Ni3ZnC in Pm-3m | PET-OMat-S (machine-learned potential) | max. Γ phonon freq. (computed cell) 719.8 cm^-1